DFT results

According to rev-vdW-DF2, Ir(CH2CH) adsorbed on Ir(100) has a net Bader charge on the adsorbate of -0.04 e, a work function change on adsorption (one adsorbate per 1.19 nm²) of -0.57 eV and a highest harmonic wavenumber of the adsorbate of 3073 cm-1. According to r2SCAN+rVV10, Hf(NMe2)4 adsorbed on bare Ge(111), with adatoms and rest atoms (2×2) (non-dissociative adsorption, θ = 0.60 nm⁻²) has a net Bader charge on the adsorbate of 0.14 e and a vacuum level shift on adsorption of -1.20 eV.